Computed values

1. amorphous InGaZnO4, Ga atom (bonded to 4 O; 3.42 Å from the defect) at an O vacancy holding two H (charge 0; as two H on metals; the missing O was bonded to 2 In, 1 Ga and 1 Zn; nearest metals In at 2.1 Å, Zn at 2.2 Å, Ga at 2.3 Å, In at 2.6 Å and Zn at 3.0 Å): HSE06 on r2SCAN geometries (remark: such values missed their lab check; a learned potential made the glass) ⁷¹Ga C_Q 27.2 MHz
2. amorphous Ga₂O₃, Ga atom (with a share of the trapped electrons; neighbours O at 1.92, 1.94 and 1.97 Å; nearest metal Ga at 2.87 Å; 1.43 Å from the defect) at an O vacancy (charge 0; the missing O was bonded to 4 Ga; nearest metals Ga at 1.4 Å, Ga at 2.0 Å, Ga at 2.1 Å, Ga at 2.2 Å and Ga at 3.4 Å): HSE06 on r2SCAN geometries (remark: such values missed their lab check; a learned potential made the glass) ⁷¹Ga C_Q -28.0 MHz, η (EFG) 0.53